First-principles data

| compound | space group | case | theory | remark | result |
|---|---|---|---|---|---|
| PbSi₃C₂Ge₂ | P3m1, no. 156 | - | rSCAN | - | density of states within about 0.2 eV of the Fermi energy 0.108 states/eV per atom |
| NbBiCl | P3m1, no. 156 | - | DFT-LDA | - | density of states within about 0.2 eV of the Fermi energy 0.566 states/eV per atom; mean magnitude of the group velocity on the Fermi surface 4.270 10⁵ m/s |
| TaMo₂S₄TeSe | - | 2D slab | MS2 | - | density of states within about 0.2 eV of the Fermi energy 0.353 states/eV per atom |
| AuCu₃Sn₄ | P2/m, no. 10 | uniaxial strain ∥ [100]: +3% | vdW-DF-cx | doubtful: the k-mesh, or the interpolation on it, may be too coarse | density of states within about 0.2 eV of the Fermi energy 0.339 states/eV per atom |
| Ag₃Au₃GaSb | R3m, no. 160 | same cell size and shape as Ag₃Cu₃GaSb | DFT (PBE) | - | density of states within about 0.2 eV of the Fermi energy 0.242 states/eV per atom |
| Zr₃Ta₃In₄ | Amm2, no. 38 | - | rev-vdW-DF2 | - | density of states within about 0.2 eV of the Fermi energy 0.811 states/eV per atom |
| AsTe | Fm-3m | +2.4% uniaxial strain along [111] | PBE+D3 | doubtful | density of states within about 0.2 eV of the Fermi energy 0.565 states/eV per atom; mean magnitude of the group velocity on the Fermi surface 14.38 10⁵ m/s; E_strain 1.710 meV/atom |
| HfVN₂ | P6̄m2, no. 187 | - | DFT (r2SCAN) | - | density of states within about 0.2 eV of the Fermi energy 0.456 states/eV per atom; mean magnitude of the group velocity on the Fermi surface 3.219 10⁵ m/s |
| TaMoN₂ | P6̄m2, no. 187 | - | DFT (PBE) | - | density of states within about 0.2 eV of the Fermi energy 0.409 states/eV per atom |
| NbTi3Si2Ge2 | Pmm2 | +0.8% biaxial strain in the (001) plane | DFT (r2SCAN) | - | density of states within about 0.2 eV of the Fermi energy 0.460 states/eV per atom; E_strain 1.550 meV/atom; mean in-plane normal stress in the tension-positive convention 2.289 GPa |
| InNaO | P4/mmm, no. 123 | biaxial ε∥ = -2.4%, (001) plane | WC | - | density of states within about 0.2 eV of the Fermi energy 0.213 states/eV per atom; mean magnitude of the group velocity on the Fermi surface 5.800 10⁵ m/s |
| Zr4InAlN2 | P-6m2 | +2% biaxial strain in the (0001) plane | DFT (PBEsol) | - | density of states within about 0.2 eV of the Fermi energy 0.385 states/eV per atom; E_strain 10.51 meV/atom; mean in-plane normal stress in the tension-positive convention 5.270 GPa |
| PtAuSn₂ | P3̄m1, no. 164 | - | DFT (r2SCAN) | - | density of states within about 0.2 eV of the Fermi energy 0.453 states/eV per atom; mean magnitude of the group velocity on the Fermi surface 7.680 10⁵ m/s |
| NbMo | Imma, no. 74 | same cell size and shape as WMo | DFT (PBE) | - | density of states within about 0.2 eV of the Fermi energy 0.577 states/eV per atom; mean magnitude of the group velocity on the Fermi surface 7.340 10⁵ m/s; direction-averaged ωp 7.780 eV; orientation-averaged ρλ product 6.876 10⁻¹⁶ Ω m² |
| TiNbSiGe | Pmm2, no. 25 | biaxial ε∥ = +1%, (001) plane | DFT (r2SCAN) | - | density of states within about 0.2 eV of the Fermi energy 0.501 states/eV per atom; E_strain 3.209 meV/atom; mean in-plane normal stress in the tension-positive convention 3.221 GPa |
| Ge | Ia-3 | - | DFT (r2SCAN) | - | density of states within about 0.2 eV of the Fermi energy 0.170 states/eV per atom |